Simulation summary

the Bethe-Salpeter equation for an X-ray absorption spectrum (on r2SCAN's bands) gives Zn3WN4 (space group Pmn21) (remark: at one of N's 3 sites) a cross-section at the first peak of the N K edge by the Bethe-Salpeter equation of 1.89 Mb.
the Bethe-Salpeter equation for an X-ray absorption spectrum (on r2SCAN's bands) predicts that CCdN2 (space group R-3m) has a cross-section at the first peak of the N K edge by the Bethe-Salpeter equation of 2.12 Mb.
the Bethe-Salpeter equation for an X-ray absorption spectrum (on r2SCAN's bands) gives N2O (space group Pnma) (remark: at one of N's 2 sites) a cross-section at the first peak of the N K edge by the Bethe-Salpeter equation of 12.74 Mb.
the Bethe-Salpeter equation for an X-ray absorption spectrum (on r2SCAN's bands) gives HgNO3 (space group P21) (remark: at one of N's 4 sites) a cross-section at the first peak of the N K edge by the Bethe-Salpeter equation of 7.26 Mb.
the Bethe-Salpeter equation for an X-ray absorption spectrum (on r2SCAN's bands) predicts that F2H4N2Si (space group C2/m) has a cross-section at the first peak of the N K edge by the Bethe-Salpeter equation of 4.35 Mb.
the Bethe-Salpeter equation for an X-ray absorption spectrum (on r2SCAN's bands) gives CuC2NH5I (space group C2/c) a cross-section at the first peak of the N K edge by the Bethe-Salpeter equation of 4.30 Mb.